Relaxed structures from a DFT study of N on O's site near the interface of Al2O3 on Al0.25Ga0.75N(0001)

They can include metastable forms and reference structures, such as a clean host or a free molecule. Learned potentials proposed many of the starting structures, and made any amorphous part.

A periodic cell (Al142Ga112H8N151O157, charge -1), relaxed in HSE06:
570
Lattice="11.037 11.47 0 -11.92 11.47 0 -0.3357 -0.4538 23.5157" pbc="T T T"
N -8.43 12.356 0.02
N 3.047 12.356 0.018
N -6.347 14.649 0.048
N 5.132 14.651 0.048
N 2.525 3.999 0.12
N -0.532 4.795 0.117
N -3.638 5.496 0.074
N 0.799 10.092 0.066
N 2.087 15.469 0.122
N -0.972 16.266 0.113
N -4.082 16.966 0.073
N 0.358 21.561 0.064
N 0.354 1.683 0.204
N 4.705 6.291 0.207
N -4.558 8.595 0.191
N 6.915 8.595 0.191
N -0.087 13.153 0.204
N -3.198 13.869 0.156
N 8.279 13.87 0.158
N 4.268 17.762 0.209
N 1.731 7.082 0.284
N -1.44 7.844 0.329
N -7.529 9.331 0.26
N 3.942 9.331 0.256
N -2.366 10.922 0.33
N 9.11 10.924 0.326
N -5.387 11.634 0.323
N 6.089 11.635 0.322
N 1.293 18.553 0.284
N -1.884 19.317 0.327
Al -6.75 12.929 0.731
Al 4.728 12.931 0.73
Ga -9.74 13.648 0.725
Ga 1.739 13.65 0.726
Ga -4.575 15.189 0.688
Ga 6.903 15.19 0.691
Ga -1.006 3.006 0.754
Ga 1.218 5.254 0.805
Ga -1.91 6 0.81
Ga -4.943 6.765 0.783
Al 3.482 7.575 0.848
Ga -8.915 10.624 0.759
Ga 2.563 10.626 0.761
Ga -0.525 11.341 0.809
Ga -1.446 14.479 0.75
Ga -7.605 15.934 0.767
Ga 3.875 15.936 0.77
Ga 0.776 16.726 0.802
Ga -2.351 17.472 0.805
Ga -5.386 18.235 0.781
Al 3.043 19.046 0.849
Ga -0.968 22.809 0.806
Ga 0.352 8.354 0.855
Ga -2.814 9.094 0.901
Ga 8.662 9.095 0.897
Al -5.814 9.837 0.867
Al 5.659 9.838 0.863
Al -3.639 12.19 0.883
Al 7.838 12.189 0.883
Ga -0.09 19.823 0.851
N -0.97 2.971 2.708
N 4.307 4.491 2.726
N -4.962 6.8 2.739
N 6.514 6.8 2.735
N 3.39 7.562 2.735
N 5.652 9.893 2.749
N -8.934 10.669 2.721
N 2.544 10.671 2.722
N 10.942 11.372 2.749
N -6.756 12.864 2.675
N 4.722 12.866 2.675
N -9.773 13.64 2.701
N 1.706 13.64 2.701
N -1.41 14.441 2.703
N -4.529 15.196 2.687
N 6.949 15.197 2.691
N 3.868 15.962 2.729
N 2.952 19.032 2.736
N 1.232 5.303 2.759
N -1.873 6.014 2.766
N 0.386 8.309 2.796
N -2.76 9.091 2.818
N 8.717 9.093 2.813
N -5.824 9.892 2.752
N -0.536 11.372 2.752
N -3.684 12.153 2.761
N 7.793 12.154 2.761
N 0.792 16.774 2.756
N -2.314 17.484 2.76
N -0.054 19.779 2.792
Ga 2.543 3.976 3.345
Ga -7.617 9.368 3.348
Ga 3.86 9.368 3.348
Al -5.423 11.655 3.34
Al 6.054 11.655 3.339
Al -8.484 12.401 3.337
Al 2.994 12.403 3.338
Ga -6.289 14.665 3.318
Ga 5.19 14.665 3.322
Ga 2.101 15.448 3.345
Ga 0.359 1.698 3.355
Ga -0.536 4.747 3.382
Ga -3.654 5.504 3.359
Ga 4.745 6.284 3.35
Al 1.675 7.045 3.375
Ga -1.416 7.807 3.384
Ga -4.531 8.58 3.408
Ga 6.946 8.58 3.402
Ga 0.802 10.118 3.399
Ga -2.321 10.891 3.395
Ga 9.157 10.891 3.391
Ga -0.083 13.17 3.355
Ga -3.191 13.947 3.351
Ga 8.286 13.946 3.355
Ga -0.976 16.218 3.377
Ga -4.095 16.974 3.354
Ga 4.305 17.755 3.354
Al 1.234 18.515 3.373
Ga -1.858 19.277 3.378
Ga 0.361 21.587 3.397
N -5.403 11.65 5.241
N 6.074 11.651 5.239
N 0.307 1.722 5.313
N -2.701 2.477 5.314
N 2.538 3.976 5.297
N -0.557 4.706 5.342
N -3.673 5.544 5.313
N -6.689 6.315 5.311
N 4.786 6.314 5.305
N 1.658 7.035 5.273
N -1.449 7.838 5.335
N 6.983 8.565 5.349
N -7.644 9.388 5.299
N 3.833 9.388 5.297
N -10.658 10.129 5.341
N 0.82 10.128 5.344
N -2.311 10.84 5.346
N 9.168 10.841 5.342
N -8.521 12.368 5.255
N 2.957 12.368 5.256
N -0.134 13.193 5.311
N -3.141 13.945 5.307
N -6.282 14.684 5.274
N 5.198 14.685 5.281
N 2.098 15.447 5.296
N -0.996 16.176 5.334
N -4.115 17.014 5.305
N 1.219 18.506 5.27
N -1.889 19.31 5.325
N -4.495 8.563 5.357
Ga 2.091 2.192 5.947
Al -0.979 2.957 5.948
Ga -4.069 3.733 5.919
Ga 4.315 4.506 5.89
Ga -1.879 6.026 5.923
Al -4.954 6.807 5.912
Al 6.523 6.807 5.902
Ga -8.056 7.583 5.916
Ga 3.423 7.583 5.913
Ga 0.342 8.328 5.937
Al -2.749 9.087 5.932
Al 8.731 9.086 5.926
Ga -5.852 9.871 5.914
Ga 5.627 9.869 5.911
Al -8.933 10.633 5.925
Al 2.546 10.633 5.925
Ga 7.839 12.15 5.926
Ga -3.639 12.154 5.926
Ga -6.749 12.901 5.902
Ga 4.729 12.9 5.903
Ga 1.649 13.664 5.947
Al -1.422 14.429 5.946
Ga -4.51 15.202 5.912
Ga 3.872 15.977 5.892
Ga 0.775 16.724 5.949
Ga -2.319 17.497 5.915
Ga -0.099 19.798 5.934
Ga -0.095 -0.081 5.963
Ga 1.218 5.253 5.95
Ga -0.536 11.392 5.964
N 4.266 4.495 7.828
N -4.95 6.809 7.799
N 6.522 6.813 7.782
N -2.73 9.1 7.827
N 8.75 9.102 7.816
N -8.916 10.61 7.824
N 2.562 10.61 7.825
N 3.824 15.967 7.833
N -2.304 17.484 7.846
N -0.062 -0.049 7.919
N 2.054 2.228 7.923
N -0.983 2.905 7.859
N -4.046 3.702 7.871
N 1.247 5.226 7.925
N -1.865 6.013 7.864
N -8.049 7.624 7.867
N 3.425 7.625 7.863
N 0.343 8.317 7.884
N -5.897 9.879 7.86
N 5.579 9.88 7.855
N -0.502 11.423 7.92
N -3.639 12.178 7.884
N 7.839 12.177 7.884
N -6.764 12.919 7.851
N 4.713 12.918 7.854
N 1.611 13.701 7.923
N -1.427 14.374 7.853
N -4.486 15.164 7.856
N 0.807 16.698 7.918
N -0.095 19.788 7.877
Ga -6.726 6.3 8.416
Ga 4.752 6.3 8.41
Ga -4.522 8.622 8.439
Ga 6.96 8.622 8.43
Ga -6.291 14.71 8.444
Ga 5.18 14.707 8.443
Ga -4.083 16.994 8.448
Al 0.327 1.688 8.547
Al -2.734 2.449 8.461
Al 2.57 3.971 8.48
Ga -0.575 4.718 8.505
Ga -3.642 5.525 8.469
Ga 1.675 7.055 8.506
Ga -1.426 7.796 8.505
Al -7.626 9.381 8.468
Al 3.853 9.379 8.468
Ga -10.675 10.094 8.538
Ga 0.805 10.097 8.536
Ga -2.288 10.89 8.5
Ga 9.191 10.883 8.503
Ga -5.423 11.666 8.503
Ga 6.055 11.662 8.503
Ga -8.526 12.393 8.511
Ga 2.948 12.395 8.513
Al -0.118 13.165 8.547
Al -3.175 13.923 8.467
Al 2.123 15.444 8.482
Ga -1.021 16.192 8.509
Ga 1.231 18.524 8.506
Ga -1.866 19.261 8.506
N -2.706 2.474 10.343
N -6.713 6.28 10.336
N 4.751 6.28 10.326
N 2.647 3.981 10.39
N -3.672 5.54 10.417
N -4.545 8.703 10.373
N 6.939 8.708 10.357
N -7.627 9.416 10.363
N 3.849 9.414 10.363
N -2.265 10.884 10.441
N 9.212 10.887 10.448
N -3.146 13.943 10.351
N -6.317 14.745 10.377
N 5.157 14.743 10.379
N 2.207 15.454 10.392
N -4.127 17.008 10.364
N -1.857 19.237 10.433
N 0.301 1.682 10.498
N -0.608 4.7 10.475
N 1.684 7.029 10.476
N -1.422 7.761 10.451
N -10.629 10.047 10.5
N 0.846 10.045 10.5
N -5.463 11.679 10.46
N 6.015 11.677 10.463
N -8.553 12.364 10.48
N 2.92 12.366 10.482
N -0.142 13.153 10.499
N -1.041 16.164 10.456
N 1.249 18.501 10.475
Ga -4.078 3.717 10.918
Ga 1.231 5.201 10.889
Ga 6.503 6.86 10.925
Ga -4.509 15.212 10.931
Ga 0.776 16.673 10.89
Al -1.023 2.932 11.042
Al 4.382 4.564 10.986
Ga -4.981 6.871 10.959
Ga -7.992 7.6 10.969
Ga 3.488 7.597 10.974
Ga -2.735 9.113 10.998
Ga 8.755 9.099 10.998
Al -5.891 9.915 10.989
Al 5.592 9.905 10.992
Ga -6.794 12.991 11.028
Ga 4.677 12.984 11.029
Al 3.934 16.034 10.99
Ga 2.083 2.229 11.066
Ga 0.336 8.257 11.143
Al -8.93 10.602 11.109
Al 2.549 10.602 11.108
Ga -3.641 12.163 11.066
Ga 7.838 12.156 11.055
Ga 1.635 13.708 11.076
Al -1.464 14.418 11.053
Ga -0.115 19.722 11.142
Ga -1.944 6.013 11.17
Ga -11.983 11.276 11.197
Ga -0.505 11.291 11.18
Ga -2.4 17.476 11.246
H -3.607 12.118 12.602
H 7.869 12.204 12.594
O 1.148 4.992 12.719
O -4.878 7.356 12.723
O 6.491 7.402 12.668
O -6.158 9.916 12.729
O 5.296 9.934 12.729
O -4.6 14.788 12.748
O 0.719 16.475 12.722
O -7.601 7.486 12.771
O 3.817 7.488 12.786
O -2.408 8.959 12.819
O -7.185 13.488 12.848
O 4.292 13.492 12.849
O 6.891 14.843 12.751
O -7.192 16.23 12.756
O 4.287 16.234 12.758
O -2.889 20.44 12.832
O -1.074 2.981 12.869
O -8.894 10.786 12.903
O 2.57 10.791 12.903
O -1.505 14.454 12.882
O 1.88 2.433 12.99
O -2.477 6.116 13.007
O 0.233 7.874 13.045
O -0.247 10.726 12.987
O 1.432 13.913 12.997
N -2.978 17.514 12.99
O -0.186 19.362 13.043
O -0.694 22.18 12.999
Al -3.83 19.065 13.442
Al -3.321 7.651 13.555
Al -6.225 14.849 13.633
Al 5.246 14.853 13.63
Al -2.724 2.852 13.75
Al 0.516 3.558 13.664
Al -6.16 8.304 13.69
Al 5.284 8.315 13.69
Al 0.06 15.068 13.695
Al 3.991 6.044 13.795
Al 0.841 6.374 13.784
Al -7.323 10.752 13.842
Al 4.139 10.764 13.843
Al -3.153 14.383 13.767
Al 3.542 17.519 13.799
Al 0.375 17.851 13.785
Al -0.904 9.197 13.941
Al -8.592 13.623 13.984
Al 2.876 13.635 13.987
Al -1.379 20.598 13.971
Al -10.346 11.124 14.185
Al 1.134 11.147 14.184
O -0.364 5.369 14.605
O -3.216 12.777 14.612
O 8.264 12.753 14.623
O -0.772 16.799 14.628
O 2.407 6.155 14.657
O 6.982 8.532 14.731
Al -2.577 17.19 14.735
O 1.962 17.651 14.655
Al -2.145 5.711 14.793
O -4.508 8.566 14.752
O -6.351 11.875 14.816
O 5.115 11.877 14.818
O -6.373 6.787 14.91
O 5.098 6.79 14.912
O -7.233 9.314 14.868
O 4.232 9.325 14.871
O -7.763 14.983 14.853
O 3.717 14.991 14.852
O -2.45 3.961 15.049
O -1.888 7.605 14.989
O -8.789 12.139 14.985
O 2.682 12.14 14.981
O -2.185 19.1 15.042
O 0.463 0.802 15.062
O 0.75 9.64 15.121
O -1.995 10.203 15.108
O 9.493 10.202 15.116
O 0.009 12.257 15.078
O -5.213 14.403 15.097
O 6.262 14.38 15.082
O -2.859 15.426 15.119
Al 9.748 11.915 15.247
O 0.334 21.12 15.15
Al -1.752 11.93 15.254
O 0.84 3.354 15.399
Al 6.621 12.548 15.431
Al -4.856 12.576 15.427
O 0.418 14.807 15.423
O -3.955 5.854 15.538
O -4.385 17.323 15.605
Al -3.462 9.548 15.833
Al 8.026 9.525 15.806
Al -4.967 7.244 16.001
Al 6.526 7.241 16
Al -3.97 4.137 16.182
Al -4.393 15.62 16.211
Al -0.116 4.74 16.329
Al 2.362 6.337 16.425
O -4.187 11.02 16.401
O 7.274 10.991 16.385
Al -7.386 12.22 16.351
Al 4.095 12.22 16.356
Al -0.577 16.211 16.356
Al 1.914 17.808 16.426
Al 0.559 1.927 16.556
Al -7.448 9.024 16.554
Al 4.034 9.025 16.557
Al 0.111 13.397 16.563
Al -7.554 15.317 16.594
Al 3.919 15.323 16.592
O 2.519 8.092 16.733
O -1.156 1.284 16.77
O -1.73 5.693 16.822
O -8.956 8.089 16.75
Al 0.992 9.102 16.769
O -1.606 12.754 16.785
Al 0.56 20.582 16.793
O 0.75 6.128 16.888
Al -1.837 7.473 16.908
O -2.154 17.173 16.887
O 0.318 17.58 16.919
Al -2.242 18.954 16.894
O -3.489 8.183 16.979
O -5.755 12.807 17.034
O 5.731 12.797 17.035
O -3.907 19.656 16.973
O -8.097 13.723 17.141
O 3.389 13.725 17.137
O -6.163 7.945 17.222
O 5.319 7.949 17.221
O 5.498 15.877 17.234
O 3.277 5.103 17.295
O -0.668 8.77 17.302
O -7.514 10.657 17.299
O 3.958 10.658 17.301
O -5.988 15.869 17.253
O 2.844 16.579 17.295
O -1.085 20.245 17.345
O -0.201 3.41 17.555
O -0.652 14.875 17.573
O -2.979 3.699 17.666
O -3.428 15.174 17.71
Al -1.861 2.376 17.947
Al 6.739 11.731 17.913
Al -4.745 11.755 17.923
O -10.411 12.796 18.009
O 1.077 12.797 18.007
Al -2.302 13.857 17.962
O -9.889 9.809 18.381
O 1.566 9.8 18.36
Al -2.394 5.239 18.558
O 8.056 12.559 18.635
Al -2.837 16.729 18.577
O -3.425 12.568 18.654
Al -8.654 13.7 18.816
Al 2.816 13.699 18.809
O -1.752 7.11 18.865
Al -6.407 7.583 18.943
Al 5.068 7.582 18.94
O -2.185 18.619 18.923
Al -1.196 9.207 18.975
Al -1.649 20.651 19.007
O -5.571 10.706 19.084
O 5.905 10.701 19.084
Al -10.402 11.38 19.111
Al 1.083 11.381 19.103
Al -6.03 16.015 19.06
Al 5.448 16.013 19.052
O 2.105 3.588 19.224
Al 2.928 5.216 19.244
O -2.79 10.013 19.229
O 8.681 10.02 19.238
Al -7.393 10.569 19.209
Al 4.087 10.568 19.211
O -0.631 10.921 19.185
O 1.664 15.061 19.222
Al 2.488 16.689 19.244
O -1.074 22.38 19.203
Al 0.276 3.356 19.336
O 4.647 5.922 19.311
O -7.725 8.731 19.275
O 3.741 8.73 19.264
Al -0.166 14.834 19.346
O 4.212 17.39 19.308
O 1.686 6.561 19.364
O 1.254 18.036 19.382
O -0.926 2.057 19.48
O -0.836 4.838 19.503
Al 1.944 8.364 19.526
O -8.517 11.996 19.479
O 2.957 11.991 19.475
O -1.362 13.528 19.495
O -7.138 14.665 19.543
O 4.341 14.665 19.534
O -1.277 16.316 19.531
Al 1.515 19.839 19.54
O -3.95 5.114 19.577
Al -2.072 11.86 19.57
Al 9.404 11.851 19.566
O -4.398 16.601 19.593
Al -0.184 6.57 19.692
Al -4.37 9.605 19.728
Al 7.105 9.601 19.731
Al -0.614 18.05 19.712
O -4.985 8.014 19.812
O 6.485 8.013 19.817
O 0.117 8.426 19.958
O -0.302 19.908 19.986
O -10.332 11.125 21.028
O 1.142 11.12 21.021
O 0.54 3.521 21.221
O 3.038 5.037 21.178
O -7.488 10.533 21.196
O 3.982 10.527 21.192
O -5.213 13.472 21.232
O 6.265 13.474 21.229
O 0.105 14.992 21.227
O 2.606 16.503 21.179
O 2.044 8.586 21.347
O -2.636 11.994 21.296
O 8.838 11.999 21.292
O -9.417 8.591 21.36
O -8.519 13.67 21.437
O 2.962 13.668 21.433
Al -6.703 14.325 21.422
Al 4.776 14.326 21.416
O -6.136 16.147 21.433
O 5.348 16.148 21.428
O -2.551 3.764 21.481
Al -3.894 5.041 21.516
O -0.669 6.284 21.458
O -4.248 9.672 21.5
O 7.221 9.674 21.503
Al -8.735 11.843 21.549
Al 2.74 11.842 21.548
O -2.994 15.236 21.483
Al -4.339 16.515 21.52
O -1.098 17.762 21.477
O -3.466 6.838 21.611
O -6.654 7.556 21.608
O 4.814 7.556 21.607
O -1.459 9.193 21.63
Al 0.471 9.515 21.63
O -3.911 18.312 21.618
O -1.908 20.665 21.624
Al 0.037 20.985 21.627
Al 2.234 3.552 21.75
Al -0.892 4.462 21.711
Al -1.333 15.938 21.703
Al -4.857 7.989 21.759
Al 6.615 7.99 21.761
Al -3.595 13.508 21.775
Al 7.882 13.507 21.776
Al 1.797 15.022 21.752
Al 4.46 5.811 21.854
Al -7.8 8.926 21.908
Al 3.665 8.921 21.904
Al 4.024 17.281 21.856
Al -1.855 7.455 22.017
Al -2.737 10.391 22.026
Al 8.737 10.393 22.021
Al -2.298 18.929 22.014
H 0.012 1.208 22.701
H -0.428 12.678 22.7
H 1.364 6.652 22.781
H -5.695 11.16 22.815
H 5.782 11.16 22.814
H 0.925 18.125 22.781
